Computed values

When an O atom (bonded to 1 In, 1 Ga and 1 Zn; 3.46 Å from the defect) at interstitial H (charge +1; as a hydroxyl; nearest metals Zn at 2.3 Å, In at 2.7 Å, In at 2.7 Å, In at 2.8 Å and Zn at 3.0 Å) in amorphous InGaZnO$_4$ generated with a cooling rate of 3 K/ps is calculated with r²SCAN (remark: not checked against measurements; a learned potential made the glass; without the cell's charged background, about 0.2 eV higher per unit of positive charge; with the core hole its sign may differ), the O 1s binding energy shift without final-state effects, relative to the O average in the defect-free film is -0.07 eV and the O 1s binding energy shift in the initial-state approximation, relative to the same atom without the defect is 0.22 eV.
We ran transition-state theory on r2SCAN+rVV10 on the reaction O-[C3H9Si]* + MoCp2H2 → O-MoH(C5H5)2* + [C3H9Si]H (MoCp2H2 = bis(cyclopentadienyl)dihydridomolybdenum) at a full inhibitor layer of (dimethylamino)trimethylsilane (bound by SiMe3(NMe2) + H* → SiC3H9* + C2H7N; 2.7 per nm²), less one molecule per cell, on amorphous Al$_2$O$_3$ surface with an OH density of 7.2 nm⁻² (supercell area 1.11 nm², p$_{gas}$ = 10 Pa) (remark: not checked against measurements; from a constrained structure, not a true saddle; one patch of a glass that a learned potential made; the slab has a lower form; with estimated vibrations) and found that its log10 of net reaction events per site per second at 150 °C, disregarding competing reactions is -31.9, its log10 of net reaction events per site per second at 250 °C, disregarding competing reactions is -26.0 and its log10 of net reaction events per site per second at 350 °C, disregarding competing reactions is -21.9.